First-principles data

## SnK2GeCl6 (R3)
HSE06 results
computed band gap: 3.11 eV

## GaAu2Ba2 (C2/m)
r²SCAN results
computed band gap: 0.00 eV

## Ca3Co4O9 (P1)
HSE06 results
computed band gap: 2.92 eV

## ThAuTlTe3 (Cmcm)
HSE06 results
computed band gap: 1.54 eV

## Fe2Sb (P4/nmm)
r²SCAN results
computed band gap: 0.00 eV

## Cs2Ge2Se5 (C2/c)
HSE06 results
computed band gap: 2.70 eV

## InAgSrF6 (P42nm)
HSE06 results
computed band gap: 4.12 eV

## ZrCa2F8 (I-42m)
HSE06 results
computed band gap: 8.90 eV